trigonal NbGe₂O₆ [No. 162] was studied in MACE-MPA-0 (machine-learned potential), where its elastic tensor component C44 equals 126.9 GPa, its ν_H equals 0.274, its v_L (polycrystal) equals 7.441 km s⁻¹, its polycrystalline shear wave velocity equals 4.151 km s⁻¹ and its θ_D^el equals 625.1 K. tetragonal Ru₂LaAsP [No. 107] was studied in DFT (PBEsol), where its formation energy per atom equals -0.9 eV/atom. Within MACE-MPA-0 (machine-learned potential), tetragonal Pt₆FeCr [No. 123] (biaxially strained by +1.6% in the (110) plane) is found to have a total energy per atom referenced to zero strain of 6.965 meV atom⁻¹ and an average in-plane stress (tensile positive) of 4.430 GPa. triclinic Al₄Ag₅ [No. 2] (under uniaxial strain of +0.75% in the [001] direction) was studied in AM05, where its DOS within ~0.2 eV of E_F equals 0.218 states/eV per atom. trigonal GaRuCr [No. 156] was studied in r2SCAN meta-GGA, where its volume equals 14 A^3/atom. Hf2MnTe4 [C2/m] was studied in DFT (PBEsol), where its volume equals 25 A^3/atom. tetragonal GaAu₄Mg₃ [No. 123] was studied in MACE-MPA-0 (machine-learned potential), where its volume equals 18 A^3/atom. rhombohedral IrS₂ [No. 166] was studied in DFT-LDA (remark: doubtful: the average over energy may be far from the value at the Fermi level itself, and can even change the other way), where its DOS within ~0.2 eV of E_F equals 0.821 states/eV per atom. Within HSE06 hybrid DFT, SnGeSeTe [R3m] (-1% biaxial strain in the (10-10) plane) is found to have a calculated E_g^dir of 0.580 eV, a total energy per atom referenced to zero strain of 1.331 meV atom⁻¹ and an average in-plane stress (tensile positive) of -0.660 GPa. Within HSE06 hybrid DFT, TaWCr2C4 [C2/m] (remark: doubtful) is found to have a formation energy per atom of -0.1 eV/atom. Within DFT (PBEsol), monoclinic WSr₃O₆ [No. 12] is found to have an electron effective mass m* of 0.93 mₑ. monoclinic GaAs₅ [No. 9] (at 4 gigapascals) was studied in rev-vdW-DF2, where its volume equals 20 A^3/atom. Within DFT (PBEsol), In3Ga2Bi5 [P4/mmm] is found to have a density of 9.493 g/cm³, an average distance from each atom to its closest neighbor of 3.217 Å, a length of lattice vector a of 3.741 Å, a c of 19.11 Å and a first-shell ⟨d⟩ at the Bi site of 3.442 Å. monoclinic Ti₂Bi₃ScO₉ [No. 12] was studied in DFT (PBEsol), where its DOS within ~0.4 eV of E_F equals 0.164 states/eV per atom. orthorhombic PbSr₂S₃ [No. 71] was studied in WC, where its electron effective mass m* equals 0.23 mₑ. triclinic C₄H₁₂I₄N₂ [No. 2] was studied in r²SCAN+D3(BJ), where its calculated E_g^dir equals 2.036 eV. Within HSE06 hybrid DFT, TiNi5 [F-43m] is found to have a formation energy per atom of -0.1 eV/atom. hexagonal PbAt₂ [No. 186] was studied in r²SCAN+rVV10, where its electron effective mass m* equals 0.22 mₑ. Within DFT-LDA, hexagonal Co₃TaB₂ [No. 191] is found to have a volume of 9 A^3/atom. hexagonal AlZnY [No. 194] (biaxially strained by -3.6% in the (0001) plane) was studied in DFT (PBEsol) (remark: doubtful: the average over energy may be far from the value at the Fermi level itself, and can even change the other way), where its DOS within ~0.2 eV of E_F equals 0.575 states/eV per atom. M'-TaLuO₄ [No. 13] (biaxially strained by -0.75% in the (010) plane) was studied in r2SCAN meta-GGA, where its reciprocal of the direction-averaged inverse hole effective mass equals 2.134 mₑ, its median optical transition energy E_med equals 9.339 eV, its total energy per atom referenced to zero strain equals 2.004 meV atom⁻¹ and its average in-plane stress (tensile positive) equals -2.886 GPa. trigonal ZrSe₂O₆ [No. 164] (biaxially strained by +1.5% in the (0001) plane) was studied in MACE-MPA-0+D3(BJ) (machine-learned potential), where its volume equals 16 A^3/atom. Within HSE06 hybrid DFT, PbSe [I-43m] is found to have an absorption edge at α = 10 μm⁻¹ of 2.953 eV, a reflectivity at 589 nm of 15.57 %, an index of refraction at 589 nm of 2.304, an extinction coefficient k at 589 nm of 0.000, an index of refraction at 193 nm of 1.082 and an extinction coefficient k at 193 nm of 1.891. Experiment gives PbSe (Fm-3m) a refractive index of 4.6 (at 3000 nm). Within LAK, rhombohedral ZrHf₂N₂ [No. 160] (at 5 gigapascals) is found to have a DOS within ~0.2 eV of E_F of 0.264 states/eV per atom. cubic AlCo₂Mn [No. 225] was studied in HSE06 hybrid DFT (remark: doubtful), where its K_0 equals 92 GPa. Within v2-sregTM, tetragonal PdPt₄MgSb [No. 123] (biaxially strained by -0.75% in the (001) plane) is found to have a calculated bandgap of 0.0 eV. rhombohedral Al₃Pt₂Co₃ [No. 166] (lattice fixed to that of Co₃Pt₂Ni₃) was studied in r²SCAN+rVV10, where its magnetization M equals 0.6 μB per atom. trigonal V₃Se₂Te₄ [No. 156] (non-spin-polarized) was studied in rev-vdW-DF2, where its volume equals 24 A^3/atom. Sr2MnReO6 [Fm-3m] (at 16 GPa) was studied in r2SCAN meta-GGA (remark: doubtful), where its length of lattice vector a equals 7.630 Å, its density equals 7.662 g/cm³, its average distance from each atom to its closest neighbor equals 2.045 Å, its shortest Sr–neighbor distance in the first coordination shell equals 2.698 Å, its longest Sr–X distance (X = first-shell neighbor) equals 2.698 Å and its volume change equals -10.58 %. Within r²SCAN+D3(BJ), TaMo2S5Te [P3m1] is found to have a volume of 19 A^3/atom. Within HSE06 hybrid DFT, Cu4ScInAl2S4Se4 [C2] (+1% biaxial strain in the (100) plane) is found to have a calculated bandgap of 2.1 eV. delta-TiH₂ [No. 225] (under uniaxial strain of +2% in the [110] direction) was studied in DFT (PBEsol), where its DOS within ~0.2 eV of E_F equals 0.407 states/eV per atom, its total energy per atom referenced to zero strain equals -2.494 meV atom⁻¹ and its σ (uniaxial, tension positive) equals -0.820 GPa.